[r²SCAN+rVV10] Ia-3 Lu2O3(110) on Fm-3m CaS(100): interfacial work of separation = 0.873 J/m², shortest interfacial contact distance = 2.33 Å, potential step due to the interface dipole = -0.548 eV
[r²SCAN+rVV10] CaF₂ (111) (Fm3̄m) covered by InSe (0001) (R3m): interfacial work of separation = 0.294 J/m², shortest interfacial contact distance = 3.38 Å, potential step due to the interface dipole = -0.0447 eV
[r²SCAN+rVV10] HfS₂ (0001) (P3̄m1) covered by ThS₂ (001) (Pnma): interfacial work of separation = 0.323 J/m², shortest interfacial contact distance = 3.05 Å, potential step due to the interface dipole = 0.388 eV
[r²SCAN+rVV10] δ-MoN-type MoN (0001)/Au (111) interface: interfacial work of separation = 1.87 J/m², min(W_sep, 2γ_metal) = 1.87 J/m², interfacial spacing d = 1.73 Å